First-principles data

* FeSnSe₃ (space group #2): r2SCAN+rVV10 formation energy -0.4 eV per atom
* Si2CO2 (space group Pnma): r2SCAN+rVV10 formation energy -1.9 eV per atom
* CuNiHfO₄ (space group #1): r2SCAN+U formation energy -2.1 eV per atom
* Cs₄Cu₅ZnHf₂F₂₄ (space group #12): r2SCAN+U formation energy -2.9 eV per atom
* NbMnSb (space group #216): r2SCAN formation energy -0.1 eV per atom
* Cs₂Ag₃ZrF₁₂ (space group #5): r2SCAN formation energy -2.5 eV per atom
* FeCoRhSbAs₄ (space group #9): r2SCAN+rVV10 formation energy -0.3 eV per atom
* BaCoN (space group #57): r2SCAN formation energy -0.6 eV per atom